DFT results

## gaseous Si(CH2SiMe3)Cl3, name: trichloro(trimethylsilylmethyl)silane
ωB97M-V//ωB97X-D3(BJ) results
C 2p AO contribution to the ionized MO (vertical ionization): 62 %
Cl 3p AO contribution to the ionized MO (vertical ionization): 14 %
Si 3p AO contribution to the ionized MO (vertical ionization): 13 %
H 1s AO contribution to the ionized MO (vertical ionization): 6 %
RMS radius of the orbital vacated by vertical ionization: 2.4 Å

## clean surface of amorphous InGaZnO$_{4}$ following hydrogen adsorption to a coverage of 6.9 atoms/nm², surface unit cell of 1.16 nm²
r2SCAN+rVV10 results
remark: a rebuilt layer, which a real surface needn't reach; one patch of a glass that a learned potential made
initial-state mean Bader charge of the surface oxygen atoms that go on to bond 1 added H: -1.25 e
post-modification mean Bader charge of surface O bound to 1 added H: -1.27 e
mean length of the intact back bonds to Ga, In, Zn before the modification (surface O bonded to 1 H of the added atoms): 1.906 Å
mean length of the intact back bonds to Ga, In, Zn after the modification (surface O bonded to 1 H of the added atoms): 1.939 Å

## 2H-AlN, boron at an interstitial site, +1 charge state, 1 × 10²⁰ defects per cm³, excluding scattering by free carriers, isotropic average
PBEsol (partly with r2SCAN force constants) + T-matrix and Boltzmann transport results
remark: the same calculation in r2SCAN missed its lab check on dopants that give free carriers; the defect's scattering is probably a little low
k$_{L}$ (T = 300 K, boundary scattering length 20 nm): 25.9 W m-1 K-1
k$_{L}$ (T = 300 K, boundary scattering length 100 nm): 51.0 W m-1 K-1
k$_{L}$ (T = 300 K, boundary scattering length 1000 nm): 86.9 W m-1 K-1

## free-standing slab model of the anatase (I41/amd) TiO$_{2}$ (100) surface containing 3 cation layers, no adsorbates
r2SCAN+rVV10 results
remark: not checked against measurements; it may have no barrier to the lower form; only metastable
mean bond distance from surface O to its 2 nearest-neighbor cations: 1.83 Å
average q$_{Bader}$ of surface O bound to 2 cations: -1.04 e
mean bond distance from surface O to its 3 nearest-neighbor cations: 2.01 Å
average q$_{Bader}$ of surface O bound to 3 cations: -1.25 e

## diamond cubic Si, complex formed by a monovacancy and a monovacancy, charge -1, spin 1/2, about Cs symmetry, nucleus: Si with 3 Si at 2.36 to 2.40 Å, 3.58 Å from the atom with the most spin, mean of 2 alike
r2SCAN on HSE06 geometries results
remark: the ground state is unsure; may not be the lowest state of this charge; may be spin-contaminated; not the lowest state that a search found; the isotropic part lacks core polarization
isotropic part of the ²⁹Si hyperfine tensor: -370 MHz
²⁹Si anisotropic HFCC A$_{aniso}$ (A∥ = A$_{iso}$ + 2A_aniso): -18.5 MHz

## gaseous (SiMeCl2)2, name: 1,1,2,2-tetrachloro-1,2-dimethyldisilane
binary-encounter-Bethe (BEB) theory on Hartree-Fock orbitals with an ωB97M-V threshold results
remark: not checked against measurements
Maxwellian EII rate coefficient at kT_e = 2 eV: 3.4e-16 m³/s
Maxwellian EII rate coefficient at kT_e = 3 eV: 3.4e-15 m³/s
Maxwellian EII rate coefficient at kT_e = 5 eV: 2.6e-14 m³/s
Maxwellian EII rate coefficient at kT_e = 10 eV: 1.5e-13 m³/s

## a-Al$_{2}$O$_{3}$ with a surface OH coverage of 7.2 per nm², reaction O-H* + MoO2Cl2 → O-MoO2Cl* + HCl at a full inhibitor layer of 2,2,6,6-tetramethyl-3,5-heptanedione (enol) (bound by Hthd + OH* → C11H19O2* + H2O; 1.8 per nm²), less one molecule per cell,, 1.11 nm² surface unit cell
r2SCAN+rVV10 results
remark: one patch of a glass that a learned potential made; the slab has a lower form
H–Cl distance of the forming or breaking bond in the activated complex: 1.56 Å
Mo–O distance of the forming or breaking bond in the activated complex: 1.90 Å
O–H distance of the forming or breaking bond in the activated complex: 1.20 Å
Mo–Cl distance of the forming or breaking bond in the activated complex: 3.10 Å

## wurtzite AlN with Mg on 16.7% of the cation sites and Zr on 16.7% of the cation sites, (0001) film at 0% biaxial strain, one quasi-random Al32Mg8Zr8N48 cell
r2SCAN+rVV10 results
average AIM (Bader) charge of Al: 2.49 e
average AIM (Bader) charge of Mg: 1.69 e
average AIM (Bader) charge of Zr: 2.29 e
average AIM (Bader) charge of N: -2.33 e